Calculated properties

When tetragonal Ag$_2$Au$_3$ (space group No. 139) is calculated with PBEsol (remark: doubtful), the N(E) within ~0.2 eV of E$_F$ is 0.302 states/eV per atom. When a Hg-on-Ga substitution (next to 3 As and 1 P) in orthorhombic Al$_3$As$_5$Ga$_3$P (space group No. 25) (1 in 6) is calculated with r²SCAN (remark: doubtful), the substitutional energy is 1.9 eV. We ran PBEsol on a (110)-oriented surface of tetragonal Au$_2$Sn (space group No. 139) (13.1 Å film) and found that its γ$_{surf}$ is 0.6 J m⁻². We ran r²SCAN on a neutral vacancy on the Mo sublattice (5-fold site) in tetragonal Mo$_2$N$_4$Ta$_3$W (space group No. 99) (40-atom cell, from the pure elements) (remark: doubtful) and found that its ΔE$_f$ is 0.8 eV. When a neutral vacancy on the In sublattice in tetragonal BaGa$_3$In$_4$ (space group No. 123) (32-atom cell) is calculated with r²SCAN+D4+SOC, the N(E) within ~0.4 eV of E$_F$ is 0.302 states/eV per atom. We ran HSE06 on an As-on-Se substitution in tetragonal F$_2$Mn$_2$OSe$_2$Sr$_2$ (space group No. 139) (1 in 8) and found that its computed maximum gap around the Fermi energy is 2.201 eV and its computed ε(lowest unoccupied) − ε(highest occupied) is 0.000 eV. We ran PBEsol on tetragonal CoNiTa (space group No. 107) and found that its lowest Γ-point phonon frequency excluding acoustic modes (imaginary reported as negative) is 184.7 cm⁻¹. We ran HSE06 on a (10$\bar{1}$1)-oriented surface of hexagonal GeMn$_3$ (space group No. 194) (12.0 Å film) (remark: doubtful: it includes the strain energy of another functional's geometry) and found that its γ$_{surf}$ is 1.1 J m⁻².